With PBEsol, we obtain for a (10-11) film of Te (about 10 Å thick, with S for the outermost Te) a ⟨d_NN⟩ of 2.220 Å, a thickness d from the bottommost to the topmost atom of 5.801 Å and a distance from a substituent to the closest unsubstituted atom of the slab of 2.512 Å.